Compound, System, Method, Remark, Result
additional C atom in a-WN, "single cell, lowest-energy configuration, local environment W (2.04, 2.11, 2.17, 2.23, 2.25, 2.31 Å)", r²SCAN, "a most stable site has a host atom moved to another place, and a lower one may have been missed; a learned potential made the glass", Bader effective charge of C -1.56 e; approximate partial molar volume of carbon (per atom) 5.0 Å³; maximum host-atom displacement (N atom) 2.44 Å
sinoite (disilicon dinitride oxide), "oxygen antisite on the nitrogen site, total spin moment of 0 μB in the +1 charge state and 1 μB in the 0 charge state", HSE06, "one charge is never the lowest (negative U); one vibration describes it poorly; from an extrapolated curve; such barriers missed their lab check, and real ones can be far lower", "classical barrier for electron capture at charge state +1 (configuration-coordinate diagram) 0.35 eV; Marcus electron-capture barrier, q = +1 0.12 eV; Marcus barrier height for hole trapping at the defect with charge 0 0.18 eV"